ordered BeSn0.5Ge0.5As2 (I-4, No. 82), (001) plane strained biaxially by +2%, remaining dimensions unchanged by PET-OMat-S (machine-learned potential) => strain energy Es 7.549 meV atom⁻¹, average in-plane normal stress (+ tensile, − compressive) 2.698 GPa
Al5 Ga2 P4 Sb3 (R3m, No. 160), (11-20) plane strained biaxially by +4.5%, remaining dimensions unchanged by hybrid DFT (HSE06) => strain energy Es 48.57 meV atom⁻¹, average in-plane normal stress (+ tensile, − compressive) 6.574 GPa
LaCoP (I41md), -0.8% biaxial strain in the (001) plane by PET-OMat-S (machine-learned potential) => strain energy Es 1.074 meV atom⁻¹, average in-plane normal stress (+ tensile, − compressive) -1.156 GPa
Al1 As2 B1 (P-4m2, No. 115), +1.6% [001] uniaxial strain, lateral dimensions fixed by DFT (r2SCAN) => strain energy Es 2.827 meV atom⁻¹, tension-positive uniaxial stress 3.116 GPa